crystal	space group	method	result
CuMg(SeO4)2	P21/c	r²SCAN	m* of holes at 5° from the a-axis 3.9 m0; m$_h$* (∥ b) 5.0 m0; effective hole mass along a direction tilted 5° from the normal to the a–b plane 11 m0
C$_5$H$_{18}$Cl$_3$N$_5$O$_3$RuS	#4	r2SCAN+rVV10	mean atoms-in-molecules (AIM) charge on Ru 1.16 e; mean atoms-in-molecules (AIM) charge on C 0.23 e; mean atoms-in-molecules (AIM) charge on O -1.28 e; mean atoms-in-molecules (AIM) charge on N -1.17 e; mean atoms-in-molecules (AIM) charge on H 0.38 e; mean atoms-in-molecules (AIM) charge on S 2.20 e
Zr$_3$PbO$_4$F$_6$	#225	HSE	calculated minimum direct band gap 4.88 eV; calculated E$_g$ (with SOC) 3.83 eV; calculated minimum vertical band gap in the presence of SOC 4.44 eV
intermetallic HfGa	#57	r²SCAN	formation enthalpy -0.57 eV/atom
magnesium palladium rhodium oxide MgPdRh$_2$O$_6$	#65	HSE	calculated VBM–CBM gap 0.00 eV
intermetallic BaAuSn	#44	r²SCAN	bulk elastic modulus 47 GPa
cesium indium neptunium chloride CsInNpCl$_6$	#149	r2SCAN+rVV10	magnitude of the Np spin magnetic moment with spin-orbit coupling 2.73 Bohr magnetons; spin contribution to the total magnetic moment with SOC 2.87 μB per formula unit
intermetallic Ag$_5$ZnAl$_6$	#12	r²SCAN	elastic constant C$_{46}$ -12.3 GPa